Computed values

Crystal & Symmetry & Case & Theory & Remark & Conduction-band effective mass [m₀] \\
\hline
Cd2MgZnTe4 & P-42m & - & r2SCAN & - & 0.13 \\
Al$_6$P$_3$SbAs$_2$ & C2 & - & PBE & - & 0.29 \\
Cs2GaBSe6 & P21 & - & mBJ & - & 1.70 \\
ordered K$_{0.5}$Rb$_{1.5}$HgO$_2$ & Amm2 & - & PBE & - & 0.74 \\
Bi$_3$SbTe$_6$ & Pm & two-dimensional structure, number of layers: 1 & r2SCAN+D3(BJ) & - & 0.11 \\
ordered CdSe$_{0.25}$S$_{0.5}$Te$_{0.25}$ & Pm & - & WC & - & 0.07 \\
CdI2-type HfS$_2$ & - & two-dimensional structure, 2L & PBE & - & 0.45 \\
Sr4Hf2ZrTiO12 & P4/m & - & PBE & - & 0.76 \\
InTe & R3m & two-dimensional structure, 3L & PBE+D3 & doubtful & 0.12 \\
ordered Si$_{0.5}$Ge$_{0.5}$O$_2$ & C222$_1$ & - & PBE & - & 0.54 \\
MgZnSe2 & P63mc & - & GLLB-SC & - & 0.16 \\
InAlO3 & R32 & - & RPBE & - & 0.26 \\
Be2CdZnTe3Se & Cm & - & PBEsol & - & 0.18 \\
ordered GeSe$_{1.5}$S$_{0.5}$ & P1 & - & LDA & - & 1.12 \\
Y$_4$Ti$_3$SnO$_{14}$ & R-3m & - & LDA & - & 1.54 \\
ordered Zn$_{0.75}$Cd$_{0.25}$S$_{0.75}$Se$_{0.25}$ & Amm2 & - & PBE+D3 & - & 0.14 \\
Ba4HfZr3S12 & P-1 & - & PBEsol & - & 0.28 \\
Ga$_2$AlAsSb$_2$ & Imm2 & - & PBEsol & doubtful: the gap is so narrow that the bands may be inverted & 0.03 \\
CdCl2 & R-3m & sheet, 1 layer & r2SCAN+D3(BJ) & - & 0.47 \\
YLuNi$_2$Sb$_2$ & P-4m2 & - & r2SCAN+rVV10 & - & 0.72 \\
YTaO$_4$ & I-4m2 & - & MS2 & doubtful & 0.50 \\
Cd$_4$H$_5$F$_3$ & P-43m & - & r2SCAN & - & 0.34 \\
ordered Si$_{1.5}$Ge$_{1.5}$N$_4$ & C2 & - & WC & - & 0.37 \\
ordered Sn$_{0.25}$Si$_{0.5}$Ge$_{0.25}$O$_2$ & P-1 & - & PBEsol & - & 0.31 \\